DFT results

Compound	Symmetry	Case	Theory	Remark	Result	observed
GeSb₂S₂Te₂	-	neutral tellurium-on-sulfur antisite (Te_{S}) (3-fold site) in a sheet, supercell size: 28 atoms	PBE	-	calculated electronic gap between occupied and empty levels 0.135 eV	-
CdCl2	R-3m	-	r2SCAN	doubtful: it includes the strain energy of another functional's geometry	formation energy per atom -1.37 eV atom⁻¹	formation enthalpy = -1.35 eV/atom (trigonal)